DFT results

| Compound | Space group | Theory | Minimum over directions of the r2SCAN phonon-limited resistivity ρ at 300 K [μΩ cm] | Ratio of the largest to the smallest principal resistivity calculated with r2SCAN | Ziman resistivity ρe-ph at T = 77 K (r²SCAN) [μΩ cm] | Temperature coefficient of the phonon-limited resistivity at 300 K in r2SCAN [% per K] | r2SCAN Drude scattering time τ at 300 K [fs] | ħω_p (r²SCAN) [eV] |
|---|---|---|---|---|---|---|---|---|
| Au₂Cd | Immm, No. 71 | r2SCAN meta-GGA | 6.51 | 1.16 | 1.67 | 0.34 | 8.5 | 8.97 |